Crystal	Case	Method	Remark	Result
CH2C/Mo(111)	-	r²SCAN+rVV10//rev-vdW-DF2	the same calculation in rev-vdW-DF2 missed its lab check	formation energy (reference species: CH4(g), H2(g)) 1.56 eV
interstitial oxygen in amorphous InGaZnO4 quenched at 3 K/ps	at a site where it rests at charge 0 as a peroxide ion, with O bonded to Ga at 2.04 Å, Zn at 2.13 Å, In at 2.27 Å, and O bonded to In at 2.16 Å, In at 2.20 Å, Fermi level at the conduction band minimum, against ½O2	DFT-r2SCAN	a learned potential made the glass; not checked against measurements, and a related check on crystals missed; one site in one model	energy required to form the defect in charge state -2 -0.76 eV
H adatom on Ru(0001) precovered with 5.9 I atoms per nm²	simulation cell of 1.02 nm² in the surface plane	RPBE//rev-vdW-DF2	the same calculation in rev-vdW-DF2 missed its lab check on clean surfaces	ΔEf (vs. H2(g)) -0.19 eV; adsorption energy difference from the bare surface (positive if weaker) 0.28 eV
CCHCHCCHCO/Ir(111)	-	optB88-vdW//rev-vdW-DF2	the same calculation in rev-vdW-DF2 missed its lab check	formation energy taking CH4(g), H2O(g) and H2(g) as reference states 6.30 eV
Ni(CH2CHCH2) adsorbed on Ni/Si-terminated NiSi(010) (axes b < a < c)	-	optB88-vdW//rev-vdW-DF2	the same calculation in rev-vdW-DF2 missed its lab check	formation energy E_f with respect to solid nickel and gaseous CH4 and H2 1.24 eV
CHCO adsorbed on Rh(111) with an O precoverage of 6.0 nm⁻²	simulation cell of 1.01 nm² in the surface plane	rev-vdW-DF2	this method missed its lab check on clean surfaces	formation energy taking CH4(g), H2O(g) and H2(g) as reference states 2.97 eV; adsorption energy difference from the bare surface (positive if weaker) 0.53 eV
single N2 molecule in an interstitial position in amorphous 1:5 In-Zn oxide	at a site beside a void where it rests at charge 0 as an N2 molecule, with N bonded to Zn at 2.33 Å, Zn at 2.47 Å, and N bonded to Zn at 2.40 Å, Zn at 2.45 Å, Fermi level at the conduction band minimum, against N2 gas	DD-PBE0	a learned potential made the glass; not checked against measurements; without dispersion; one site in one model	energy required to form the defect in charge state 0 2.57 eV
SiCl2F adsorbed on Si-terminated C54-TiSi2(111)	-	r²SCAN+rVV10//rev-vdW-DF2	the same calculation in rev-vdW-DF2 missed its lab check	energy of formation from HF(g), SiH4(g), HCl(g) and H2(g) -3.69 eV